Computed values

Crystal, Case, Theory, La displacement from the ideal lattice site [Å]
4H-SiC, "point defect La_Si, 4H, Si(k) site, q = -1", r2SCAN, 0.02
monoclinic HfO₂, "point defect La_Hf, q = -1", r2SCAN, 0.11